Q: What does r2SCAN meta-GGA give for MnSnSr [P4/nmm] (under 1.5 GPa pressure)?
A: The magnetic moment is 0.00 μB/atom.

Q: What does HSE06 hybrid DFT give for Mn2MoN [R3m] (biaxially strained by -1% in the (11-20) plane)?
A: The magnetic moment is 1.26 μB/atom.

Task: estimate the WC result for CrI6LiRb2 [P-3m1] (biaxially strained by -2.25% in the (0001) plane).
Answer: magnetic moment 0.30 μB/atom

Task: estimate the DFT-LDA result for GeLaMn [P4/nmm].
Answer: magnetic moment 0.51 μB/atom